Calculated properties

protonolysis reaction NbF$_2$I$_3$(g) + HI(g) → NbFI$_4$(g) + HF(g) | r2SCAN-D4//ωB97X-D3(BJ) (remark: the same calculation in ωB97M-V missed its lab check on transition metals' reaction enthalpies) | reaction enthalpy at 298 K: 53.2 kJ/mol
protonolysis reaction SiH$_2$INH$_2$(g) + NH$_3$(g) → SiH$_2$(NH$_2$)$_2$(g) + HI(g) | r2SCAN-D4//ωB97X-D3(BJ) | reaction enthalpy at 298 K: 28.7 kJ/mol
protonolysis reaction InCl$_3$(g) + CH$_3$CH$_2$OH(g) → In(CH$_3$CH$_2$O)Cl$_2$(g) + HCl(g) | PW6B95-D3(BJ)//ωB97X-D3(BJ) | reaction enthalpy at 298 K: 78.2 kJ/mol
insertion NiCl$_2$(g) + SiCl$_2$(g) → Ni(SiCl$_3$)Cl(g) | CCSD(T)//ωB97X-D3(BJ) (remark: the same calculation in ωB97M-V missed its lab check on transition metals' reaction enthalpies; a large T1 diagnostic; an atom bridges the metal and another atom in the product) | reaction enthalpy at 298 K: -172.0 kJ/mol